Relaxed structures from a DFT study of the reaction SiH2I2* → SiH2I* + I* on Si-terminated PtSi(011) (axes b < a < c) precovered with 4.4 PF3 per nm²

They can include metastable forms and reference structures, such as a clean host or a free molecule. Learned potentials proposed many of the starting structures, and made any amorphous part.

A slab (F21P7Pt48Si48), relaxed in rev-vdW-DF2 with the first 48 atoms held:
124
Lattice="13.2958 0 0 -5.9615 11.8844 0 0 0 25" pbc="T T F"
Si 6.135 1.099 6
Si 12.101 1.52 6
Si 1.321 4.07 6
Si 7.286 4.491 6
Si -3.494 7.041 6
Si 2.472 7.462 6
Si 4.988 10.012 6
Si -2.342 10.433 6
Pt 3.877 0.831 6.859
Pt 8.06 2.352 6.859
Pt -0.938 3.802 6.859
Pt 3.245 5.323 6.859
Pt 7.544 6.773 6.859
Pt -1.569 8.294 6.859
Pt 2.729 9.744 6.859
Pt 6.912 11.265 6.859
Pt 10.164 0.376 7.21
Pt 1.167 1.826 7.21
Pt 5.35 3.347 7.21
Pt 9.648 4.797 7.21
Pt 0.535 6.318 7.21
Pt 4.834 7.768 7.21
Pt -4.279 9.289 7.21
Pt 0.019 10.739 7.21
Si 7.906 0.108 8.069
Si 10.422 2.658 8.069
Si 3.091 3.079 8.069
Si 5.607 5.629 8.069
Si -1.723 6.051 8.069
Si 0.793 8.601 8.069
Si 6.758 9.022 8.069
Si -4.021 11.572 8.069
Si 4.608 0.151 9.099
Si 7.124 2.701 9.099
Si -0.206 3.122 9.099
Si 2.31 5.672 9.099
Si 8.275 6.093 9.099
Si -2.505 8.643 9.099
Si 3.461 9.065 9.099
Si 5.977 11.615 9.099
Pt 0.567 0.984 9.958
Pt 4.866 2.433 9.958
Pt 9.049 3.955 9.958
Pt 0.051 5.405 9.958
Pt 4.234 6.926 9.958
Pt 8.533 8.376 9.958
Pt -0.58 9.897 9.958
Pt 3.719 11.347 9.958
Pt 6.955 0.455 10.256
Pt 11.186 1.988 10.261
Pt 2.135 3.405 10.277
Pt 6.407 4.971 10.286
Pt -2.654 6.465 10.316
Pt 1.527 7.927 10.261
Pt 5.815 9.341 10.302
Pt -3.278 10.895 10.305
Si 8.911 1.68 11.045
Si 4.12 4.649 10.993
Si 7.752 10.58 11.136
Si -1.999 4.295 11.167
Si -0.759 7.71 11.218
Si 1.728 10.199 11.238
Si 2.877 1.279 11.252
Si 6.597 7.214 11.33
Si 0.539 4.512 12.248
Si 3.116 7.175 12.202
Si 9.22 7.593 12.239
Si -1.632 10.086 12.196
Si -0.527 1.216 12.255
Si 5.446 1.637 12.266
Si 8.011 4.223 12.302
Si 4.307 10.415 12.339
Pt 10.457 0.877 12.846
Pt 5.641 3.998 12.889
Pt 0.771 6.84 12.859
Pt 2.83 4.867 12.955
Pt 9.956 5.493 12.993
Pt 5.084 8.204 12.989
Pt -3.873 9.894 12.993
Pt 0.271 11.337 12.969
Pt 7.736 1.926 13.077
Pt 1.449 2.365 13.072
Pt -1.381 3.408 13.292
Pt 6.635 10.74 13.269
Pt 3.619 0.602 13.63
Pt 2.283 9.367 13.554
Pt 7.245 6.389 13.688
Si -0.42 8.719 13.743
Si 1.194 0.152 13.967
Si -1.174 5.9 14.028
Si 4.752 5.985 14.106
Si 3.772 3.063 14.215
Si 2.574 11.812 14.182
Si 9.762 2.736 14.284
Si 8.344 8.441 14.602
Pt -2.537 7.868 14.739
P 6.633 9.877 15.584
P 4.29 0.269 15.762
P 7.638 5.548 15.778
P 2.225 8.794 15.755
F 1.67 7.378 16.14
F 5.419 10.849 16.053
P 9.294 1.194 16.244
F 6.83 4.271 16.207
P 3.993 4.604 16.169
F 9.068 5.022 16.164
F 5.548 1.06 16.255
F -1.261 10.73 16.276
F 2.439 4.783 16.426
F 6.037 8.671 16.44
F 1.274 9.674 16.638
F 7.654 10.546 16.624
F 3.484 8.808 16.671
F 3.283 0.644 16.905
P -2.431 7.996 16.93
F 10.597 1.664 17.04
F 8.162 2.05 16.952
F 7.391 6.431 17.047
F 4.461 5.79 17.165
F 3.12 11.801 17.202
F 4.319 3.489 17.274
F -1.001 8.149 17.567
F -3.164 9.146 17.716
F -2.921 6.782 17.802
